compound	space group	case	theory	remark	result
wurtzite AlN	-	V_Al-Ge_Al complex, charge 0, spin 1, about C1 symmetry, nucleus: N with 3 Al at 1.87 Å, 3.47 Å from the atom with the most spin	r2SCAN on HSE06 geometries	-	¹⁴N quadrupole coupling constant e²qQ/h 4.77 MHz; site spin magnetisation (Voronoi-cell integration) 0.723 electrons
hexagonal GaN	-	Ca_Ga defect, charge 0, spin 1/2, about Cs symmetry, nucleus: N with 3 Ga at 1.96 to 1.98 Å and 1 Ca at 2.26 Å, with the most spin	r2SCAN on HSE06 geometries	-	¹⁴N quadrupole coupling constant e²qQ/h 2.57 MHz; site spin magnetisation (Voronoi-cell integration) 0.622 electrons
beta-Si3N4	-	Rh_i defect, charge +2, spin 1/2, about Ci symmetry, nucleus: N with 3 Si at 1.78 to 1.80 Å and 1 Rh at 2.29 Å, 2.29 Å from the atom with the most spin, mean of 2 alike, the higher in isotropic coupling's size of 2 such	r2SCAN on HSE06 geometries	-	¹⁴N quadrupole coupling constant e²qQ/h 0.68 MHz; site spin magnetisation (Voronoi-cell integration) 0.001 electrons
BN	F-43m	V_N-Si_B complex, charge -1, spin 1/2, about C1 symmetry, nucleus: N with 4 B at 1.55 to 1.58 Å, 1.55 Å from the atom with the most spin	PBEsol on HSE06 geometries	the sign means little, as η is near 1	¹⁴N quadrupole coupling constant e²qQ/h -0.29 MHz